Calculated properties

At the HISS level, a molecule of O2 occupying an interstice of a low-density amorphous InGaZnO4 network (mass density 5.53 g/cm³) (adjacent to a void, where the charge 0 state is a triplet O2 molecule with no metal bound to either O) (remark: a learned potential made the glass; not checked against measurements, and a related check on crystals missed; one site in one model) shows a transition level below conduction band (0/-2) of 0.91 eV.